Simulation summary

[ωB97X-D3(BJ)] gaseous SiHFBrI⁻, doublet, anion of: bromofluoroiodosilane: ∠Br–Si–I = 158 degrees, ∠F–Si–H = 105 degrees, ∠F–Si–I = 96 degrees, ∠H–Si–I = 96 degrees